First-principles data

* clean tungsten (110) surface, full inhibitor layer of butanethiol (bound by BuSH → C4H9S* + ½ H2), supercell area 1.48 nm², surface density 6.1 molecules per nm²: r2SCAN+rVV10 mean S-W bond length to the surface 2.48 angstrom, average Bader partial charge of the largest surface-bound fragment of a molecule -0.62 e, change in cell dipole moment relative to the uninhibited surface, positive with the positive end outward 2.00 e Å